Computed values

RhAl (CsCl prototype), Σ3 (111)[1-10] symmetric tilt GB, H interstitial, most stable interstitial site, one solute atom per 0.61 nm² by DFT (r2SCAN) (remark: not checked against measurements) → ΔE_seg (bulk interstitial reference in RhAl, negative = segregation favored) -0.94 eV